Formula	System	Functional	Remark	Energy of the transition state relative to the gas-phase reactant [eV]
(CH3)2NNH2* → N(CH3)2* + NH2* on NH-precovered Ru(0001) (9.8 NH/nm²)	cell cross-section 1.02 nm^2	optB88-vdW//rev-vdW-DF2	the same calculation in rev-vdW-DF2 missed its lab check on clean surfaces' barriers; the layer rearranges into a higher form than its reference, and a lower one may exist; any barrier to entering the layer is left out	-0.06